First-principles data

## a free-standing (112) film of 8 cation layers cut from tetragonal (P42/nmc) Hf0.5Zr0.5O2, indexed on a 3.6 × 3.6 × 5.2 Å cell, Hf and Zr in alternate planes, at +3% biaxial strain, bare
HSE06 on r²SCAN+rVV10 geometries results
remark: not checked against measurements; it may have no barrier to the lower form; only metastable; the k-mesh can miss a band edge
electron affinity from the bulk CBM, averaged over both surfaces: 1.99 eV

## a free-standing (100) film of 7 cation layers cut from polar orthorhombic (Pca21) ZrO2, polar axis c, bare
HSE06 on r²SCAN+rVV10 geometries results
remark: not checked against measurements; the k-mesh can miss a band edge
electron affinity from the bulk CBM, averaged over both surfaces: 3.04 eV

## freestanding HfO2 membrane with (011) faces and 7 cation layers, derived from the centrosymmetric Pbcn polymorph, indexing cell: 4.9 × 5.7 × 5.2 Å, adsorbates: none
HSE06 on r²SCAN+rVV10 geometries results
remark: not checked against measurements; the k-mesh can miss a band edge
electron affinity from the bulk CBM, averaged over both surfaces: 2.24 eV